Computed values

| Compound | Symmetry | Functional | Result |
|---|---|---|---|
| SrZn2MoN4 | P6522 | r2SCAN | density 5.60 g/cc; decomposition energy (negative if stable) 67 meV atom⁻¹; atomisation energy per atom 4.24 eV per atom |
| Mg3LaN3 | No. 166 | r2SCAN | density 4.20 g/cc; decomposition energy (negative if stable) 86 meV atom⁻¹; atomisation energy per atom 4.36 eV per atom |
| In2PtGeS5 | No. 123 | r2SCAN+rVV10 | density 6.03 g/cc; decomposition energy (negative if stable) 312 meV atom⁻¹; atomisation energy per atom 3.80 eV per atom; electronic DOS g(E_F) 0.13 per eV per atom |
| Ir2Ni2S5 | No. 194 | r2SCAN+rVV10 | density 7.82 g/cc; decomposition energy (negative if stable) 178 meV atom⁻¹; atomisation energy per atom 4.82 eV per atom; electronic DOS g(E_F) 0.37 per eV per atom |